Task: estimate the HSE06@PBE result for orthorhombic ordered Ge₀.₅Si₀.₅O₂ (C222₁).
Answer: theoretical widest gap near the Fermi level 6.142 eV and theoretical gap between filled and empty levels 6.142 eV